Calculated properties

compound  symmetry  system  method  remark  result  experimental value
Rb2CrCl4  I4/mmm  (100) surface, 9.9 Å film  r2SCAN+rVV10  doubtful: it includes the strain energy of another functional's geometry  specific surface energy 0.28 J/m^2  -
EuGa  C2/m  (001) surface, 10.5 Å film  HISS  -  calculated band gap E$_g$ 0.00 eV  -
Zr2Ir3PtSi4  P-4m2  neutral Ir vacancy (5-fold site), 40-atom cell  mBEEF  -  electronic density of states near the Fermi level (within about 0.4 eV) 0.363 states/eV per atom  -
body-centered cubic vanadium  -  substitutional Co atom, 12.5% Co substitution  PBEsol  -  electronic density of states near the Fermi level (within about 0.4 eV) 1.300 states/eV per atom  -
In$_5$Al$_3$Pt$_6$Si  R3  -  LDA  -  electronic density of states near the Fermi level (within about 0.4 eV) 0.236 states/eV per atom  -
Pd4P  I41/a  -  PBEsol  -  electronic density of states near the Fermi level (within about 0.2 eV) 0.415 states/eV per atom; Voigt–Reuss–Hill shear modulus 45.31 GPa; aggregate Young's modulus Y (VRH) 125.7 GPa; elastic modulus C$_{11}$ 262.3 GPa; elastic modulus C$_{12}$ 125.5 GPa; elastic modulus C$_{13}$ 156.4 GPa  Pd4P (amorphous): shear modulus 28.2 GPa, Young's modulus 80.5 GPa
AlCu$_3$S$_4$  I-42m  neutral Al on the Cu site (site 1 of 2), calculated in a cell of 40 atoms  vdW-DF3-opt2  -  electronic density of states near the Fermi level (within about 0.4 eV) 0.567 states/eV per atom  -
Cu$_2$BaP$_4$  Fddd  -  r2SCAN+SOC  doubtful: it includes the strain energy of another functional's geometry  ΔE$_f$ -0.58 eV per atom  -
MoRh6Sn  P4/mmm  -  optB86b-vdW  -  electronic density of states near the Fermi level (within about 0.4 eV) 0.748 states/eV per atom  -
MoSi2-type AlCr$_2$  -  -  PBEsol+DMFT  -  largest screened d-shell local moment in the paramagnetic phase 0.274 Bohr magnetons; maximum equal-time d-shell moment 1.951 Bohr magnetons  -
(010) CoZrGe surface  Pnma  9.7 Å slab  WC  -  electronic density of states near the Fermi level (within about 0.2 eV) 0.861 states/eV per atom  -
(10-10) MoTiSi surface  P-62m  17.8 Å slab  HSE12s  doubtful: it includes the strain energy of another functional's geometry  specific surface energy 2.60 J/m^2  -
(100) SnMgBaAs$_2$ surface  Cmc2$_1$  4.5 Å slab  WC  -  IP 3.27 eV  -
Al$_5$CuNi$_2$  R3m  neutral Al on the Ni site (6-fold site), calculated in a cell of 32 atoms  r2SCAN  -  electronic density of states near the Fermi level (within about 0.4 eV) 0.426 states/eV per atom  -
TlCuHfS3  Cmcm  (110) surface, 10.6 Å film  vdW-DF3-opt2  -  IP 5.03 eV  -
CoPrGe$_3$  I4mm  -  HSEsol  -  electronic density of states near the Fermi level (within about 0.2 eV) 0.271 states/eV per atom; degree of spin polarisation around E$_F$ 4.00 %; maximum atom-resolved spin moment 2.015 Bohr magnetons  -
Au$_2$La$_3$Si$_4$  C2/m  -  HSE06  doubtful: it includes the strain energy of another functional's geometry  ΔE$_f$ -0.92 eV per atom  -
PdAuSnBi  P3m1  (11-20) surface, 6.4 Å film  r2SCAN  -  E$_{vac}$ − E$_F$ 4.44 eV  -
Al$_6$Co$_5$  C2/m  Pt on the Co site (14-fold site), on 1 of 15 sublattice sites  optB86b-vdW  doubtful: it includes the strain energy of another functional's geometry  substitution energy -0.58 eV  -
Al$_5$In$_2$P$_2$As$_5$  Cm  neutral P on the In site (next to 4 As), calculated in a cell of 42 atoms  r2SCAN+SOC  -  calculated largest energy gap near the Fermi level 0.748 eV; calculated occupied-unoccupied gap 0.566 eV  -
CdHg2Zn2Te5  C2  (100) surface, 10.0 Å film  PBEsol  -  specific surface energy 0.46 J/m^2  -
Al$_5$CoHf  P4/mmm  neutral Al vacancy (11-fold site), 28-atom cell, chemical potentials of the pure elements  TM  doubtful: it includes the strain energy of another functional's geometry  E$_{form}$ 2.28 eV  -
TiNbW2N4  Pmm2  -  r2SCAN+rVV10  -  electronic density of states near the Fermi level (within about 0.4 eV) 0.305 states/eV per atom  -
YZr2Ga  Cmcm  (110) surface, 4.2 Å film  SCAN+rVV10  doubtful: it includes the strain energy of another functional's geometry  specific surface energy 1.73 J/m^2  -
SrWO3  Imma  -  LDA  -  electronic density of states near the Fermi level (within about 0.4 eV) 0.327 states/eV per atom  -
Pt$_3$NiPd$_2$Si$_4$  Amm2  -  LDA  -  electronic density of states near the Fermi level (within about 0.4 eV) 0.188 states/eV per atom  -
CuRh$_3$Mg$_4$  I4/mmm  -  r2SCAN  -  electronic density of states near the Fermi level (within about 0.2 eV) 0.324 states/eV per atom  -
(111) Cs$_2$PoI$_6$ surface  Fm-3m  20.3 Å slab  PBEsol  -  specific surface energy 0.05 J/m^2  -
Mg2InBi  P4/mmm  As substituting for Bi, 1 in 8  PBEsol  -  electronic density of states near the Fermi level (within about 0.4 eV) 0.386 states/eV per atom  -
Pb3SnSe2Te2  P4mm  neutral Sn-on-Pb antisite (site 2 of 3), 32-atom cell, from the pure elements  r2SCAN+rVV10  -  E$_{form}$ 0.53 eV  -
SnPdS  P2$_1$3  neutral S on the Pd site, calculated in a cell of 24 atoms  r2SCAN  -  average outward breathing displacement of the defect's nearest neighbours 0.180 Å; maximum atomic displacement in the host lattice 0.215 Å  -
Ag2In2SSe3  C2  Cl substituting for S, 1 in 4  r2SCAN  -  substitution energy 0.54 eV  -